crystal & symmetry & functional & remark & formation energy [eV/atom] \\
\hline
InAlN2 & Pna21 & GGA-PBEsol & - & -0.72 \\
PbSrZr2O6 & P4/mmm & SevenNet-0 (machine-learned potential) & - & -2.82 \\
IrRh2Al3 & Cmmm & GGA-PBE & - & -1.04 \\
Ge6SSe5 & C2/m & GGA-PBE & - & -0.21 \\
MoP2 & P63/mmc & r²SCAN & - & 0.35 \\
In2SiGeO7 & Cm & AM05 & doubtful: it includes the strain energy of another functional's geometry & -1.93 \\
Pb2TiSnO6 & Amm2 & revPBE & doubtful: it includes the strain energy of another functional's geometry & -1.68 \\
Re3Fe3Pd2 & Amm2 & LAK & doubtful: it includes the strain energy of another functional's geometry & 0.33 \\